Simulation summary

Formula  Space group  Method  Remark  Harmonic average of the effective mass of holes over crystal directions [m0]
cubic Sr₂InNbO₆  #225  GGA-PBE  doubtful  1.305